Calculated properties

When GaVO4 (I-4, No. 82) (element: V) is calculated with PBEsol+U+V (U and V by linear response), the fundamental gap from Hubbard-corrected PBEsol (PBEsol+U+V) is 4.37 eV.